[DFT (r2SCAN)] YV6Sn4 (space group R-3m), 119Sn Mössbauer spectrum: mean IS (vs. CaSnO3 or SnO2) = 1.67 mm/s
[DFT (r2SCAN)] Sr2Cu2Sn3 (space group Cmcm), 119Sn Mössbauer spectrum: mean IS (vs. CaSnO3 or SnO2) = 1.96 mm/s
[DFT (r2SCAN)] Sn6Fe6Mg (space group P6/mmm, #191), 119Sn Mössbauer effect: mean IS (vs. CaSnO3 or SnO2) = 1.79 mm/s
[DFT (r2SCAN)] Sn3Li14Rb2O14 (space group Immm, #71), 119Sn Mössbauer effect: mean IS (vs. CaSnO3 or SnO2) = 0.24 mm/s
[DFT (r2SCAN)] Sn3Ga2In3 (space group P-1, #2), 119Sn Mössbauer effect: mean IS (vs. CaSnO3 or SnO2) = 2.58 mm/s
[DFT (r2SCAN)] Y2RuSn2 (space group C2/m), 119Sn Mössbauer spectrum: mean IS (vs. CaSnO3 or SnO2) = 1.77 mm/s
[DFT (r2SCAN)] Ca2Ni4GaSn3 (space group P-4m2), 119Sn Mössbauer spectrum: mean IS (vs. CaSnO3 or SnO2) = 1.75 mm/s
[DFT (r2SCAN)] Sn3ZnRh4Sr2 (space group P-4m2, #115), 119Sn Mössbauer effect: mean IS (vs. CaSnO3 or SnO2) = 1.73 mm/s
[DFT (r2SCAN)] Sn3PtPd12 (space group P4/mmm, #123), 119Sn Mössbauer effect: mean IS (vs. CaSnO3 or SnO2) = 1.60 mm/s
[DFT (r2SCAN)] Sn7Co2Y3 (space group Cmmm, #65), 119Sn Mössbauer effect: mean IS (vs. CaSnO3 or SnO2) = 1.99 mm/s
[DFT (r2SCAN)] Sn4Ga2Sr (space group Cmmm, #65), 119Sn Mössbauer effect: mean IS (vs. CaSnO3 or SnO2) = 2.76 mm/s
[DFT (r2SCAN)] Sn2ZnBa2 (space group C2/m, #12), 119Sn Mössbauer effect: mean IS (vs. CaSnO3 or SnO2) = 2.02 mm/s
[DFT (r2SCAN)] Sn5IrSr (space group P4/mmm, #123), 119Sn Mössbauer effect: mean IS (vs. CaSnO3 or SnO2) = 2.35 mm/s
[DFT (r2SCAN)] Sn5Mg3 (space group P4/mmm, #123), 119Sn Mössbauer effect: mean IS (vs. CaSnO3 or SnO2) = 2.68 mm/s
[DFT (r2SCAN)] Sn2AlBa2F11 (space group P3_2, #145), 119Sn Mössbauer effect: mean IS (vs. CaSnO3 or SnO2) = 3.53 mm/s
[DFT (r2SCAN)] TbZnSn2 (space group P4/nmm), 119Sn Mössbauer spectrum: mean IS (vs. CaSnO3 or SnO2) = 2.12 mm/s